At the r2SCAN+U level, Ni₁₃Sr₁₈O₄₂ (space group P1) shows a net moment of 0.05 μB/atom.
At the r2SCAN level, Na2Cu(CO3)(PO4) (space group P21/m) shows a volume of 12.1 Å³/atom.
At the HSE06 with spin–orbit coupling level, Cu2HgSnSe3S (space group Cm) shows a mean electron mass of 0.08 m_e.
At the r2SCAN level, Cu₄Sr₃Ge₄ (space group Immm) shows a width of hyperbolic range of 0.09 eV and a mean interband ε2 from 800 to 2500 nm of 24.
At the r2SCAN level, Ho₅Si₃C (space group P6₃/mcm) shows a states at the Fermi level of 0.70 per eV per atom.
At the HSE06 level, leiteite (ZnAs₂O₄) shows a theoretical band gap of 4.84 eV.
At the r2SCAN level, GeSi₁₅ (space group P1) shows a theoretical band gap of 0.76 eV.
At the r2SCAN+rVV10 level, Sc₃MnRb₃S₈ (space group R-3m) shows a mean Bader basin volume (Rb) of 26.4 Å³, a mean Bader basin volume (Mn) of 9.7 Å³, a mean Bader basin volume (Sc) of 10.1 Å³ and a mean Bader basin volume (S) of 29.6 Å³.